Relaxed structures from a DFT study of interstitial O at the threading edge (a-type) dislocation in AlN (P63mc)

They can include metastable forms and reference structures, such as a clean host or a free molecule. Learned potentials proposed many of the starting structures, and made any amorphous part.

The defect in the perfect supercell (Al336N336O, charge -1, net moment 1 μB), relaxed in r2SCAN:
673
Lattice="17.088 -18.8346 0 20.1949 18.8346 0 0 0 9.9566" pbc="T T T"
Al 20.197 15.218 0.003
Al 17.045 -17.358 0.191
O 16.545 -15.763 0.46
N 18.631 -14.353 1.827
N 17.083 -11.629 1.847
N 21.746 -14.351 1.861
N 10.863 -11.651 1.881
N 23.306 -11.656 1.874
N 13.946 -11.606 1.876
N 20.206 -11.643 1.868
N 9.314 -8.964 1.884
N 18.647 -8.952 1.87
N 21.756 -8.957 1.876
N 24.859 -8.966 1.88
N 12.412 -8.943 1.88
N 15.53 -8.949 1.875
N 7.765 -6.279 1.888
N 10.867 -6.266 1.884
N 13.978 -6.265 1.881
N 17.089 -6.266 1.878
N 20.2 -6.268 1.878
N 23.307 -6.271 1.881
N 26.411 -6.277 1.884
N 29.515 -6.283 1.888
N 6.216 -3.594 1.89
N 9.318 -3.583 1.887
N 12.426 -3.581 1.884
N 15.535 -3.58 1.883
N 18.644 -3.581 1.882
N 21.752 -3.582 1.883
N 24.859 -3.584 1.885
N 27.963 -3.589 1.887
N 31.068 -3.596 1.89
N 1.586 -0.969 1.896
N 35.707 -0.969 1.898
N 4.667 -0.909 1.894
N 7.768 -0.897 1.887
N 10.873 -0.894 1.885
N 13.981 -0.893 1.885
N 17.089 -0.894 1.885
N 20.197 -0.894 1.885
N 23.305 -0.895 1.886
N 26.411 -0.897 1.887
N 29.517 -0.9 1.888
N 32.622 -0.908 1.892
N 3.107 1.767 1.881
N 6.216 1.792 1.88
N 9.32 1.794 1.883
N 12.427 1.794 1.885
N 15.534 1.794 1.886
N 18.642 1.793 1.887
N 21.75 1.793 1.887
N 24.858 1.792 1.887
N 27.965 1.792 1.886
N 31.072 1.792 1.884
N 34.197 1.784 1.889
N 7.766 4.485 1.878
N 10.873 4.483 1.883
N 13.98 4.482 1.886
N 17.088 4.481 1.887
N 20.195 4.48 1.888
N 23.302 4.48 1.888
N 26.407 4.482 1.886
N 29.508 4.485 1.881
N 32.597 4.492 1.865
N 9.322 7.175 1.881
N 12.427 7.171 1.885
N 15.534 7.168 1.888
N 18.641 7.167 1.889
N 21.748 7.168 1.889
N 24.854 7.169 1.888
N 27.958 7.174 1.885
N 10.875 9.864 1.885
N 13.979 9.856 1.888
N 17.087 9.854 1.89
N 20.195 9.853 1.891
N 23.302 9.855 1.89
N 26.408 9.86 1.888
N 15.53 12.538 1.891
N 18.64 12.537 1.893
N 21.75 12.538 1.893
N 24.859 12.541 1.89
N 17.078 15.211 1.894
N 20.196 15.216 1.9
N 23.313 15.214 1.894
N 15.443 -14.235 1.953
N 17.122 -17.312 2.103
Al 17.008 -15.338 2.261
Al 20.174 -15.258 2.433
Al 18.623 -12.553 2.421
Al 13.966 -15.228 2.458
Al 21.742 -12.557 2.455
Al 12.428 -12.55 2.461
Al 15.512 -12.491 2.466
Al 10.873 -9.861 2.47
Al 17.089 -9.853 2.454
Al 20.195 -9.857 2.462
Al 23.301 -9.864 2.465
Al 26.407 -9.867 2.471
Al 13.969 -9.837 2.469
Al 9.321 -7.173 2.475
Al 12.423 -7.161 2.472
Al 15.534 -7.165 2.467
Al 18.643 -7.167 2.465
Al 21.751 -7.168 2.469
Al 24.856 -7.174 2.471
Al 27.961 -7.177 2.475
Al 4.67 -4.502 2.483
Al 7.769 -4.486 2.478
Al 10.872 -4.478 2.475
Al 13.98 -4.478 2.472
Al 17.089 -4.479 2.471
Al 20.197 -4.479 2.471
Al 23.305 -4.48 2.473
Al 26.411 -4.484 2.475
Al 29.515 -4.488 2.478
Al 3.128 -1.833 2.49
Al 6.218 -1.799 2.48
Al 9.32 -1.791 2.476
Al 12.426 -1.79 2.475
Al 15.534 -1.79 2.474
Al 18.643 -1.791 2.474
Al 21.751 -1.791 2.474
Al 24.859 -1.792 2.475
Al 27.966 -1.794 2.477
Al 31.07 -1.797 2.479
Al 34.159 -1.831 2.489
Al 35.694 0.812 2.549
Al 4.665 0.893 2.474
Al 7.765 0.898 2.473
Al 10.871 0.899 2.474
Al 13.979 0.898 2.475
Al 17.088 0.897 2.475
Al 20.197 0.897 2.476
Al 23.306 0.897 2.476
Al 26.414 0.897 2.476
Al 29.523 0.897 2.475
Al 32.634 0.899 2.47
Al 6.204 3.589 2.464
Al 9.315 3.588 2.471
Al 12.424 3.587 2.474
Al 15.533 3.586 2.476
Al 18.642 3.585 2.477
Al 21.75 3.585 2.477
Al 24.858 3.585 2.476
Al 27.965 3.586 2.474
Al 31.068 3.59 2.467
Al 7.763 6.278 2.467
Al 10.871 6.276 2.473
Al 13.979 6.274 2.476
Al 17.087 6.273 2.478
Al 20.196 6.273 2.478
Al 23.304 6.273 2.478
Al 26.411 6.275 2.476
Al 29.517 6.278 2.471
Al 12.424 8.964 2.476
Al 15.532 8.961 2.478
Al 18.641 8.96 2.48
Al 21.75 8.961 2.48
Al 24.858 8.962 2.478
Al 27.964 8.966 2.475
Al 13.976 11.649 2.479
Al 17.085 11.647 2.481
Al 20.195 11.647 2.482
Al 23.305 11.648 2.481
Al 26.413 11.651 2.478
Al 15.526 14.331 2.483
Al 18.639 14.332 2.485
Al 21.753 14.332 2.486
Al 20.199 17.018 2.488
Al 1.619 0.802 2.558
N 13.945 -15.265 4.35
N 17.078 -15.265 4.284
N 20.21 -15.264 4.324
N 18.638 -12.534 4.313
N 12.424 -12.551 4.363
N 21.75 -12.556 4.354
N 15.529 -12.502 4.354
N 10.871 -9.859 4.37
N 20.198 -9.852 4.359
N 23.304 -9.862 4.364
N 26.409 -9.866 4.371
N 13.973 -9.841 4.368
N 17.09 -9.846 4.357
N 9.32 -7.172 4.375
N 12.424 -7.161 4.372
N 15.534 -7.16 4.367
N 18.644 -7.162 4.365
N 21.752 -7.166 4.367
N 24.857 -7.173 4.371
N 27.962 -7.178 4.375
N 4.667 -4.498 4.382
N 7.769 -4.486 4.378
N 10.873 -4.477 4.374
N 13.98 -4.475 4.372
N 17.089 -4.475 4.37
N 20.197 -4.476 4.37
N 23.305 -4.479 4.372
N 26.41 -4.484 4.375
N 29.514 -4.49 4.378
N 3.117 -1.817 4.391
N 6.218 -1.8 4.38
N 9.321 -1.792 4.376
N 12.427 -1.789 4.374
N 15.535 -1.788 4.373
N 18.643 -1.788 4.373
N 21.751 -1.79 4.374
N 24.858 -1.792 4.375
N 27.963 -1.796 4.376
N 31.067 -1.802 4.379
N 34.166 -1.82 4.388
N 1.598 0.855 4.439
N 4.67 0.889 4.376
N 7.769 0.896 4.373
N 10.874 0.899 4.374
N 13.981 0.899 4.375
N 17.088 0.899 4.375
N 20.196 0.898 4.375
N 23.304 0.898 4.376
N 26.41 0.896 4.375
N 29.515 0.893 4.375
N 32.615 0.886 4.373
N 35.693 0.855 4.428
N 6.215 3.586 4.364
N 9.32 3.588 4.371
N 12.426 3.587 4.374
N 15.534 3.587 4.376
N 18.642 3.586 4.377
N 21.749 3.586 4.377
N 24.855 3.585 4.376
N 27.96 3.586 4.374
N 31.06 3.586 4.369
N 7.768 6.279 4.367
N 10.873 6.277 4.372
N 13.98 6.275 4.376
N 17.087 6.274 4.377
N 20.195 6.273 4.378
N 23.302 6.274 4.377
N 26.408 6.275 4.375
N 29.513 6.278 4.371
N 12.426 8.964 4.375
N 15.533 8.962 4.378
N 18.641 8.961 4.379
N 21.749 8.961 4.379
N 24.856 8.963 4.378
N 27.962 8.967 4.375
N 13.977 11.65 4.378
N 17.086 11.648 4.381
N 20.195 11.648 4.382
N 23.304 11.649 4.381
N 26.411 11.653 4.378
N 15.528 14.334 4.382
N 18.64 14.334 4.385
N 21.752 14.335 4.385
N 20.199 17.023 4.391
Al 15.519 -14.335 4.839
Al 18.637 -14.349 4.84
Al 17.087 -17.051 4.895
Al 21.738 -14.351 4.941
Al 17.088 -11.651 4.943
Al 20.186 -11.658 4.934
Al 10.877 -11.658 4.957
Al 23.297 -11.659 4.951
Al 13.979 -11.644 4.958
Al 9.321 -8.968 4.963
Al 12.424 -8.959 4.96
Al 15.534 -8.961 4.953
Al 18.642 -8.962 4.95
Al 21.748 -8.964 4.953
Al 24.854 -8.968 4.958
Al 7.768 -6.28 4.966
Al 10.872 -6.273 4.963
Al 13.98 -6.272 4.96
Al 17.089 -6.273 4.957
Al 20.196 -6.273 4.957
Al 23.304 -6.275 4.96
Al 26.409 -6.278 4.963
Al 29.515 -6.282 4.966
Al 6.215 -3.591 4.969
Al 9.319 -3.585 4.965
Al 12.427 -3.583 4.963
Al 15.535 -3.584 4.961
Al 18.643 -3.584 4.961
Al 21.751 -3.585 4.962
Al 24.858 -3.586 4.963
Al 27.964 -3.588 4.966
Al 31.069 -3.592 4.969
Al 1.561 -0.923 5.002
Al 4.662 -0.9 4.971
Al 7.766 -0.896 4.965
Al 10.872 -0.895 4.964
Al 13.98 -0.895 4.963
Al 17.088 -0.895 4.963
Al 20.197 -0.896 4.964
Al 23.305 -0.896 4.964
Al 26.413 -0.897 4.965
Al 29.519 -0.898 4.966
Al 32.623 -0.9 4.97
Al 35.724 -0.926 4.991
Al 3.118 1.796 4.976
Al 6.213 1.795 4.96
Al 9.318 1.795 4.962
Al 12.425 1.794 4.964
Al 15.534 1.793 4.965
Al 18.642 1.793 4.965
Al 21.751 1.792 4.965
Al 24.859 1.793 4.965
Al 27.967 1.793 4.964
Al 31.073 1.794 4.962
Al 34.165 1.795 4.976
Al 7.762 4.485 4.956
Al 10.87 4.483 4.962
Al 13.979 4.482 4.965
Al 17.087 4.481 4.966
Al 20.196 4.481 4.967
Al 23.304 4.481 4.966
Al 26.412 4.482 4.965
Al 29.518 4.484 4.962
Al 32.62 4.487 4.955
Al 9.317 7.174 4.959
Al 12.425 7.171 4.964
Al 15.533 7.17 4.966
Al 18.641 7.169 4.968
Al 21.75 7.169 4.968
Al 24.858 7.17 4.966
Al 27.965 7.173 4.963
Al 10.872 9.863 4.963
Al 13.978 9.859 4.967
Al 17.087 9.857 4.969
Al 20.195 9.857 4.97
Al 23.304 9.858 4.969
Al 26.411 9.86 4.967
Al 15.531 12.545 4.97
Al 18.641 12.544 4.972
Al 21.75 12.544 4.972
Al 24.858 12.546 4.97
Al 17.083 15.229 4.974
Al 20.196 15.233 4.975
Al 23.307 15.23 4.976
N 15.483 -14.321 6.722
N 18.703 -14.314 6.711
N 17.083 -17.023 6.836
N 21.757 -14.345 6.843
N 17.091 -11.65 6.844
N 20.206 -11.641 6.831
N 18.645 -8.956 6.849
N 10.867 -11.652 6.856
N 23.308 -11.653 6.85
N 13.97 -11.641 6.852
N 9.316 -8.965 6.862
N 12.419 -8.955 6.858
N 15.533 -8.956 6.851
N 21.757 -8.956 6.851
N 24.86 -8.965 6.858
N 7.765 -6.278 6.866
N 10.869 -6.27 6.862
N 13.979 -6.269 6.859
N 17.089 -6.268 6.856
N 20.198 -6.269 6.857
N 23.307 -6.271 6.859
N 26.412 -6.277 6.863
N 29.516 -6.282 6.866
N 6.213 -3.59 6.869
N 9.318 -3.584 6.865
N 12.426 -3.582 6.863
N 15.534 -3.581 6.861
N 18.643 -3.582 6.86
N 21.752 -3.583 6.861
N 24.859 -3.584 6.863
N 27.964 -3.588 6.865
N 31.069 -3.593 6.869
N 1.551 -0.91 6.897
N 4.66 -0.899 6.87
N 7.766 -0.896 6.865
N 10.873 -0.895 6.864
N 13.98 -0.894 6.863
N 17.089 -0.894 6.863
N 20.197 -0.895 6.863
N 23.305 -0.895 6.864
N 26.412 -0.897 6.865
N 29.518 -0.899 6.866
N 32.624 -0.901 6.871
N 35.731 -0.926 6.88
N 3.107 1.796 6.876
N 6.213 1.793 6.861
N 9.319 1.794 6.862
N 12.427 1.794 6.863
N 15.534 1.794 6.864
N 18.642 1.793 6.865
N 21.75 1.793 6.865
N 24.858 1.792 6.865
N 27.965 1.792 6.864
N 31.073 1.791 6.864
N 34.176 1.792 6.873
N 7.769 4.485 6.856
N 10.874 4.483 6.862
N 13.98 4.482 6.864
N 17.088 4.481 6.866
N 20.195 4.48 6.866
N 23.303 4.481 6.866
N 26.409 4.482 6.864
N 29.513 4.484 6.861
N 32.61 4.493 6.851
N 9.323 7.176 6.859
N 12.427 7.171 6.863
N 15.534 7.169 6.866
N 18.641 7.168 6.867
N 21.749 7.168 6.867
N 24.855 7.17 6.866
N 27.96 7.174 6.863
N 10.875 9.864 6.863
N 13.98 9.858 6.866
N 17.087 9.855 6.868
N 20.195 9.855 6.869
N 23.302 9.857 6.868
N 26.408 9.862 6.866
N 15.532 12.543 6.869
N 18.641 12.541 6.871
N 21.749 12.543 6.872
N 24.856 12.548 6.869
N 17.085 15.227 6.871
N 20.196 15.228 6.875
N 23.303 15.234 6.874
Al 17.09 -15.168 7.227
Al 13.995 -15.229 7.422
Al 20.181 -15.23 7.415
Al 15.533 -12.567 7.441
Al 18.644 -12.556 7.425
Al 12.431 -12.549 7.444
Al 21.744 -12.549 7.429
Al 10.875 -9.862 7.449
Al 13.979 -9.857 7.445
Al 17.088 -9.862 7.438
Al 20.198 -9.857 7.435
Al 23.302 -9.862 7.443
Al 26.407 -9.866 7.449
Al 12.425 -7.168 7.449
Al 15.534 -7.17 7.446
Al 18.642 -7.17 7.444
Al 21.751 -7.168 7.445
Al 24.856 -7.173 7.449
Al 17.088 -4.48 7.449
Al 20.197 -4.48 7.449
Al 35.739 0.891 7.447
Al 6.209 3.591 7.442
Al 9.317 3.588 7.449
Al 31.076 3.59 7.449
Al 7.764 6.279 7.444
Al 29.519 6.278 7.449
Al 9.321 -7.174 7.453
Al 27.962 -7.177 7.453
Al 4.663 -4.492 7.46
Al 7.767 -4.485 7.456
Al 10.872 -4.48 7.453
Al 13.98 -4.48 7.451
Al 23.305 -4.48 7.451
Al 26.411 -4.483 7.453
Al 29.516 -4.487 7.456
Al 3.11 -1.801 7.463
Al 6.212 -1.794 7.457
Al 9.318 -1.791 7.454
Al 12.426 -1.791 7.453
Al 15.534 -1.791 7.452
Al 18.643 -1.791 7.452
Al 21.751 -1.791 7.452
Al 24.859 -1.792 7.453
Al 27.967 -1.793 7.455
Al 31.073 -1.795 7.458
Al 34.172 -1.808 7.46
Al 1.53 0.913 7.453
Al 4.654 0.9 7.459
Al 7.762 0.898 7.452
Al 10.871 0.898 7.452
Al 13.979 0.898 7.453
Al 17.088 0.897 7.454
Al 20.197 0.897 7.454
Al 23.306 0.897 7.454
Al 26.415 0.897 7.454
Al 29.525 0.898 7.455
Al 32.634 0.901 7.467
Al 12.425 3.587 7.453
Al 15.533 3.586 7.454
Al 18.642 3.585 7.455
Al 21.751 3.585 7.455
Al 24.859 3.586 7.455
Al 27.967 3.587 7.453
Al 10.871 6.276 7.451
Al 13.979 6.275 7.454
Al 17.087 6.274 7.456
Al 20.196 6.273 7.457
Al 23.304 6.274 7.456
Al 26.412 6.275 7.454
Al 12.425 8.964 7.454
Al 15.533 8.962 7.456
Al 18.641 8.961 7.458
Al 21.75 8.962 7.458
Al 24.858 8.963 7.456
Al 27.964 8.966 7.453
Al 17.086 11.65 7.459
Al 20.195 11.649 7.46
Al 13.978 11.652 7.456
Al 23.304 11.651 7.459
Al 26.411 11.655 7.456
Al 15.531 14.339 7.459
Al 18.64 14.337 7.462
Al 21.75 14.338 7.463
Al 20.193 17.024 7.475
N 17.186 -14.538 8.916
N 13.992 -15.227 9.317
N 20.197 -15.238 9.325
N 12.413 -12.541 9.342
N 15.483 -12.471 9.34
N 21.765 -12.543 9.332
N 18.711 -12.43 9.324
N 10.867 -9.857 9.349
N 23.31 -9.857 9.344
N 26.411 -9.866 9.349
N 13.963 -9.823 9.341
N 17.087 -9.828 9.333
N 20.219 -9.816 9.334
N 12.42 -7.155 9.348
N 15.532 -7.155 9.345
N 18.645 -7.155 9.343
N 21.758 -7.153 9.345
N 24.859 -7.17 9.349
N 17.089 -4.473 9.348
N 20.198 -4.473 9.349
N 35.707 0.778 9.34
N 6.216 3.588 9.342
N 9.32 3.587 9.349
N 31.07 3.588 9.346
N 7.774 6.279 9.344
N 29.51 6.279 9.349
N 9.318 -7.171 9.353
N 27.962 -7.177 9.353
N 4.668 -4.498 9.358
N 7.768 -4.485 9.355
N 10.871 -4.475 9.352
N 13.98 -4.473 9.35
N 23.307 -4.475 9.35
N 26.411 -4.483 9.353
N 29.514 -4.489 9.356
N 3.124 -1.819 9.359
N 6.216 -1.797 9.357
N 9.32 -1.79 9.354
N 12.426 -1.788 9.352
N 15.534 -1.787 9.352
N 18.643 -1.787 9.351
N 21.751 -1.788 9.352
N 24.859 -1.79 9.353
N 27.964 -1.794 9.355
N 31.068 -1.799 9.358
N 34.148 -1.844 9.356
N 1.54 0.864 9.369
N 4.651 0.894 9.357
N 7.764 0.897 9.352
N 10.872 0.899 9.352
N 13.98 0.9 9.353
N 17.088 0.9 9.353
N 20.196 0.899 9.354
N 23.305 0.898 9.354
N 26.413 0.897 9.354
N 29.523 0.896 9.354
N 32.641 0.899 9.365
N 12.427 3.587 9.352
N 15.534 3.587 9.354
N 18.642 3.586 9.355
N 21.749 3.586 9.355
N 24.857 3.586 9.354
N 27.963 3.586 9.352
N 10.875 6.276 9.35
N 13.98 6.275 9.354
N 17.087 6.274 9.355
N 20.195 6.273 9.356
N 23.302 6.274 9.355
N 26.408 6.275 9.353
N 12.426 8.963 9.353
N 15.533 8.961 9.356
N 18.641 8.96 9.357
N 21.749 8.96 9.357
N 24.856 8.963 9.356
N 27.961 8.967 9.353
N 13.976 11.648 9.356
N 17.085 11.646 9.359
N 20.196 11.646 9.36
N 23.305 11.648 9.359
N 26.411 11.653 9.356
N 15.523 14.327 9.357
N 18.639 14.329 9.363
N 21.754 14.331 9.363
N 20.199 17.004 9.376
Al 15.58 -14.315 9.935
Al 21.747 -14.342 9.919
Al 18.688 -14.237 9.888
Al 10.87 -11.655 9.938
Al 23.309 -11.654 9.93
Al 13.958 -11.621 9.935
Al 17.081 -11.64 9.899
Al 20.234 -11.601 9.927
Al 9.319 -8.967 9.941
Al 15.53 -8.956 9.929
Al 18.645 -8.956 9.925
Al 24.859 -8.965 9.937
Al 12.418 -8.95 9.937
Al 21.762 -8.945 9.933
Al 7.767 -6.279 9.944
Al 10.87 -6.269 9.941
Al 13.979 -6.269 9.937
Al 17.088 -6.27 9.935
Al 20.198 -6.269 9.935
Al 23.308 -6.268 9.938
Al 26.411 -6.277 9.941
Al 29.515 -6.282 9.944
Al 6.215 -3.59 9.947
Al 9.318 -3.584 9.943
Al 12.426 -3.582 9.941
Al 15.534 -3.583 9.939
Al 18.643 -3.583 9.939
Al 21.751 -3.583 9.94
Al 24.86 -3.583 9.942
Al 27.965 -3.587 9.944
Al 31.069 -3.591 9.946
Al 4.661 -0.899 9.95
Al 7.765 -0.895 9.943
Al 10.872 -0.894 9.942
Al 13.98 -0.894 9.942
Al 17.088 -0.895 9.942
Al 20.197 -0.895 9.942
Al 23.306 -0.895 9.942
Al 26.414 -0.895 9.943
Al 29.521 -0.895 9.944
Al 32.627 -0.896 9.947
Al 3.084 1.8 9.938
Al 6.205 1.796 9.937
Al 9.315 1.795 9.94
Al 12.425 1.794 9.942
Al 15.533 1.793 9.943
Al 18.642 1.793 9.943
Al 21.751 1.793 9.944
Al 24.861 1.793 9.943
Al 27.972 1.794 9.942
Al 31.088 1.797 9.94
Al 34.235 1.814 9.939
Al 7.763 4.485 9.935
Al 10.871 4.483 9.94
Al 13.979 4.482 9.943
Al 17.087 4.481 9.944
Al 20.196 4.481 9.945
Al 23.305 4.481 9.944
Al 26.414 4.482 9.943
Al 29.524 4.484 9.938
Al 32.641 4.492 9.92
Al 9.321 7.175 9.938
Al 12.425 7.171 9.942
Al 15.533 7.169 9.945
Al 18.642 7.168 9.946
Al 21.75 7.168 9.946
Al 24.858 7.17 9.945
Al 27.964 7.173 9.942
Al 10.874 9.864 9.941
Al 13.978 9.857 9.945
Al 17.087 9.855 9.947
Al 20.195 9.855 9.948
Al 23.304 9.856 9.947
Al 26.411 9.86 9.945
Al 15.529 12.54 9.948
Al 24.859 12.546 9.948
Al 35.697 -0.976 9.952
Al 1.574 -0.943 9.955
Al 18.64 12.54 9.95
Al 21.751 12.541 9.951
Al 17.076 15.214 9.952
Al 23.309 15.227 9.951
